NaCr2CmO8 (I-4m2, tetragonal) | DFT (r2SCAN) | energy separation to the next valence band of the same spin: 0.00 eV